Simulation summary

Within DFT-PBEsol, intermetallic TiAg₃ (Pm-3m, #221) is found to have a spin polarisation near the Fermi level of 44.11 % and a maximum spin magnetic moment on a single atom of 1.288 Bohr magnetons. Within DFT-PBE, a neutral Ni vacancy defect (Vac_Ni) in intermetallic Co₃NiFe₄ (Im-3m, #229) (32 atoms/cell) is found to have a mean outward displacement of first-shell atoms from the defect site of -0.117 angstrom and a maximum displacement of a host atom from its unrelaxed position of 0.117 angstrom. An Ir dopant on a Ru site (Ir_Ru) in barium lanthanum ruthenium oxide (Ba₂LaRuO₆) (R-3, #148) (x_Ir = 14.3%) was studied in DFT-PBE (remark: doubtful: the moment doesn't fit the electron count, so bands are partly filled on this k-mesh), where its net μ_spin per cell equals 15.74 Bohr magnetons and its maximum spin magnetic moment on a single atom equals 1.858 Bohr magnetons. MgGeN₂(10-10) (R-3m, #166) (film thickness 4.3 Å) was studied in DFT-PBEsol, where its work function φ equals 4.8 eV. Within DFT-PBEsol, ordered CdS₀.₅Se₀.₅(11-20) (R3m, #160) (film thickness 6.3 Å) is found to have a mean nearest-neighbour distance of 2.507 angstrom, a distance between the top and bottom atomic planes of the slab of 4.678 angstrom and a smallest interatomic separation of 2.454 angstrom. Within DFT-PBE, an Al dopant on a Ge site (Al_Ge) in WMoGeSi₃ (P4mm, #99) (on 1 of 4 sublattice sites) is found to have an a-axis lattice constant of 3.246 angstrom, a c of 8.008 angstrom, an average of the 10 shortest interatomic distances from the doping site of 2.680 angstrom and a volume change per atom of -0.117 %. Within WC, the (1 0 0) face of titanium iron antimonide (TiFeSb₄) (I422, #97) (film thickness 6.6 Å) is found to have an electronic density of states near the Fermi level (within about 0.2 eV) of 0.864 states/eV per atom, a spin polarisation near the Fermi level of -17.36 % and a maximum spin magnetic moment on a single atom of 2.013 Bohr magnetons. Within rev-vdW-DF2, an atomically thin sheet of GeBi₂Te₄ (R-3m, #166) (1 monolayer) is found to have an energy of cleavage of 0.3 J m⁻².